Simulation summary

Formula; Symmetry; Theory; Remark; Unit cell dimension a [Å]; Mass density [g/cc]; Mean NN distance [Å]; Minimum nearest-neighbour distance [Å]
Tl2ReCl6; Fm-3m; HSE06; not the ground state; 10.07; 5.251; 2.625; 2.356